Q: What does r2SCAN give for MoPt₃ in R3̄m?
A: The incompressibility is 270 GPa.

Task: estimate the r2SCAN result for BaHfSb2O8 in P-3m1.
Answer: incompressibility 64 GPa